DFT results

crystal & symmetry & system & functional & remark & result \\
\hline
amorphous ternary oxide containing indium and gallium in a mole ratio of 2 to 1 & - & O atom (neighbours In at 2.02 Å (which has 4 O), In at 2.09 Å (5 O), In at 2.12 Å (4 O); 3.28 Å from the defect) at interstitial H (charge -1; as H on metal; nearest metals In at 1.8 Å, In at 2.0 Å, Ga at 2.7 Å, In at 3.5 Å and In at 3.6 Å) & LAK ΔSCF on r2SCAN geometries & not checked against measurements; a learned potential made the glass; usually not the lowest form at this charge; includes a lasting rearrangement of the glass; without the cell's charged background, about 0.2 eV higher per unit of positive charge & O 1s core-level binding energy shift relative to the O average in the defect-free film 0.53 eV \\
amorphous Al$_2$O$_3$/amorphous SiO$_2$ heterostructure & - & added O atom (bonded to 1 Si at 1.61 Å and 1 Al at 1.75 Å with an angle of 133°; 0.4 Å into the amorphous SiO2 from the interface) at interstitial O (charge 0; 0.4 Å into the amorphous SiO2 from the interface) in a stack & r2SCAN ΔSCF on HSE06 geometries & atoms' shifts narrowly missed their lab check; one small model of the interface; includes a wider rearrangement of the stack; atoms move off their sites; a lower structure may be missing; includes this model's interface dipole & ΔE$_B$(O 1s) referenced to the average line position inside the a-Al$_2$O$_3$ layer without the defect -0.26 eV \\
amorphous In-Ga oxide (In:Ga = 1:5) & - & O atom (neighbours Ga at 1.89 Å (which has 4 O), Ga at 1.93 Å (5 O), In at 2.25 Å (6 O), Ga at 2.26 Å (5 O)), defect-free, quenched sample 6 & r2SCAN ΔSCF & not checked against measurements; a learned potential made the glass & O 1s core-level binding energy shift relative to the O average in the defect-free film 0.40 eV \\
Al2O3 on cation-terminated In0.5Ga0.5As(001) & - & O atom (bonded to 2 Al at 1.74 Å and 1 In at 2.17 Å; 3.9 Å from the defect's centre; 1.3 Å into the amorphous Al2O3 from the interface) at a Ga dangling bond (backed by two As and one O) with added Cl (charge 0; 0.1 Å into the In0.5Ga0.5As from the interface) in a stack & HSE06 ΔSCF & atoms' shifts narrowly missed their lab check; one small model of the interface; the alloy is an ordered stand-in & E$_B$(O 1s, with defect) − E$_B$(O 1s, same atom without defect) -0.16 eV \\
amorphous mixed oxide of indium, gallium and zinc in the atomic proportions 4:1:1 & - & O atom (neighbours In at 2.17 Å (which has 6 O), In at 2.19 Å (6 O), In at 2.35 Å (6 O), In at 2.40 Å (5 O); 3.86 Å from the defect) at an O vacancy (charge 0; the missing O was bonded to 4 In; nearest metals In at 1.8 Å, In at 2.0 Å, In at 2.4 Å, In at 2.7 Å and In at 3.6 Å) & HSE06 ΔSCF on r2SCAN geometries & not checked against measurements; a learned potential made the glass; it may ionize in a larger cell & O 1s core-level binding energy shift relative to the O average in the defect-free film -0.43 eV \\
pristine anatase TiO$_2$(101) & - & O atom (bonded to O and 2 Ti of the surface) of adsorbed atomic O, surface coverage 0.86 nm⁻² & r2SCAN ΔSCF on r2SCAN+rVV10 geometries & not checked against measurements & ΔBE(O 1s) vs. gas-phase H$_2$O (reference O bonded to 2 H) -1.83 eV; O 1s CLS in the initial-state approximation, relative to O bonded to 2 H in an isolated H$_2$O molecule 2.63 eV; core-hole screening part of the O 1s CLS relative to O coordinated to 2 H in an isolated H$_2$O molecule -4.46 eV \\
amorphous ternary oxide containing indium and gallium in a mole ratio of 3 to 1 & - & O atom (neighbours Ga at 1.85 Å (which has 4 O), In at 2.14 Å (5 O), In at 2.18 Å (5 O); 2.61 Å from the defect) at an O vacancy (charge 0; the missing O was bonded to 3 In and 1 Ga; nearest metals In at 1.5 Å, In at 2.4 Å, Ga at 2.5 Å, In at 2.6 Å and In at 2.8 Å) & LAK ΔSCF on r2SCAN geometries & not checked against measurements; a learned potential made the glass; it may ionize in a larger cell; includes a lasting rearrangement of the glass & O 1s core-level binding energy shift relative to the O average in the defect-free film 0.07 eV \\
zinc-blende AlAs & F-43m & O on As's site next to interstitial H, charge 0, atom: O with 3 Al at 1.87 to 1.96 Å, part of the defect & PBEsol ΔSCF on r2SCAN geometries & such values missed their lab check; one k-point can split like atoms by about 0.3 eV & O 1s core-level binding energy shift relative to substitutional O on the As site in charge state +1 -0.55 eV \\
NH-terminated TiN(111) (1 ML of NH on the sites of the next N layer) & - & O atom (in CO2; bonded to C; accepting 2 H bonds from N) of reacted CO2 (turned into CHNO2 (with NH from the slab, on Ti)), surface coverage 1.08 nm⁻² & r2SCAN ΔSCF on r2SCAN+rVV10 geometries & not checked against measurements; an idealized termination; other products may be lower & ΔBE(O 1s) vs. O bonded to C in CO$_2$(g) (adsorbate-free surface work function Φ added) -8.06 eV; O 1s BE shift, initial-state part (adsorbate-free surface WF added, reference: O bonded to C in gas-phase CO$_2$) -4.76 eV; electronic relaxation part of the work-function-corrected oxygen 1s XPS shift vs. O attached to C in CO$_2$ vapour (Φ of the adsorbate-free surface added) -3.30 eV \\
amorphous Al$_2$O$_3$/amorphous InGaZnO$_4$ heterostructure & - & O atom (bonded to 2 Ga at 1.89 to 1.97 Å and 1 Zn at 2.03 Å; 2.3 Å from the defect's centre; 2.3 Å into the amorphous InGaZnO4 from the interface) at N on O's site with added H (charge 0; 0.7 Å into the amorphous InGaZnO4 from the interface) in a stack & PBEsol ΔSCF on HSE06 geometries & atoms' shifts narrowly missed their lab check; one small model of the interface; includes a wider rearrangement of the stack & E$_B$(O 1s, with defect) − E$_B$(O 1s, same atom without defect) -0.30 eV; initial-state part of the defect-induced O 1s BE shift (same atom, with vs. without the defect) -0.36 eV; ΔE$_B$^final(O 1s), screening term only, vs. the same atom without the defect 0.06 eV \\
silanol-terminated SiO$_2$ (α-cristobalite, (101) face) with 4.9 single ≡Si–OH sites per nm² & - & O atom (in C2H6GaO3; bonded to 2 O) of the adsorbed product of the step O-GaMe2* + O3 → O-GaMe(OOOMe)* (earlier: GaMe3 binds at O-H and loses Me as CH4), surface coverage 0.61 nm⁻² & r2SCAN ΔSCF on r2SCAN+rVV10 geometries & not checked against measurements; the product may have lower forms; less sure, as electrons probably drifted into a level that the hole pulls down & ΔBE(O 1s) relative to the O atom bonded to 2 O atoms in O$_3$(g) -7.21 eV; O 1s final-state (relaxation) shift relative to O bonded to 2 O in gas-phase O$_3$ -2.11 eV \\
hydroxylated hexagonal La$_2$O$_3$(0001) surface at a coverage of 10.0 OH nm⁻² & - & O atom (in C4H13HfN2O; bonded to H and Hf; accepting an H bond from O) of the adsorbed product of the step O-Hf(NMe2)3* + H2O → O-Hf(NMe2)2(OH)* + HNMe2 (earlier: Hf(NMe2)4 binds at O-H and loses NMe2 as HNMe2), surface coverage 0.83 nm⁻² & HSE06 ΔSCF on r2SCAN+rVV10 geometries & not checked against measurements; one of several forms of this termination; the surface is metastable, as it has a lower form; the product may have lower forms; a little less sure, as it converged slowly & ΔBE(O 1s) vs. gas-phase H$_2$O (reference O bonded to 2 H) -5.58 eV \\
amorphous Al2O3 on amorphous InGaZn4O7 & - & O atom (bonded to 3 Al at 1.78 to 1.85 Å; 5.7 Å from the defect's centre; 2.4 Å into the amorphous Al2O3 from the interface) at interstitial O (charge -2; 0.3 Å into the amorphous Al2O3 from the interface) in a stack & r2SCAN ΔSCF on HSE06 geometries & atoms' shifts narrowly missed their lab check; one small model of the interface; includes a wider rearrangement of the stack; atoms move off their sites & ΔE$_B$(O 1s) referenced to the average line position inside the a-Al$_2$O$_3$ layer without the defect -0.71 eV \\
SiO2 on the polar faces of 4H-SiC & - & O atom (bonded to 2 Si at 1.59 to 1.64 Å with an angle of 168°; 2.8 Å from the defect's centre; 2.6 Å into the amorphous SiO2 from the interface at the Si face (0001) of 4H-SiC) at a Si dangling bond (backed by three C) with added SH (charge 0; 0.8 Å into the amorphous SiO2 from the interface at the Si face (0001) of 4H-SiC) in a stack & HSE06 ΔSCF & atoms' shifts narrowly missed their lab check; one small model of the interface & E$_B$(O 1s, with defect) − E$_B$(O 1s, same atom without defect) -0.78 eV \\
amorphous mixed oxide of indium, gallium and zinc in the atomic proportions 5:1:3 & - & O atom (neighbours Zn at 1.90 Å (which has 4 O), In at 2.07 Å (5 O), In at 2.11 Å (5 O); 2.89 Å from the defect) at an O vacancy (charge +2; the missing O was bonded to 3 In and 1 Zn; nearest metals Zn at 2.1 Å, In at 2.5 Å, In at 2.6 Å, In at 2.8 Å and Zn at 3.1 Å) & HSE06 ΔSCF on r2SCAN geometries & not checked against measurements; a learned potential made the glass; includes a lasting rearrangement of the glass; without the cell's charged background, about 0.2 eV higher per unit of positive charge & O 1s core-level binding energy shift relative to the O average in the defect-free film -0.78 eV \\
zinc-blende GaP & F-43m & O on P's site next to Zn on Ga's site, charge 0, atom: O with 3 Ga at 2.01 Å, part of the defect & HSE06 ΔSCF on r2SCAN geometries & such values missed their lab check; one k-point can split like atoms by about 0.3 eV & O 1s core-level binding energy shift relative to substitutional O on the P site in charge state +1 -0.26 eV \\